First-principles data

## CdHgI4 (P-4m2)
LDA results
calculated E_gap: 1.24 eV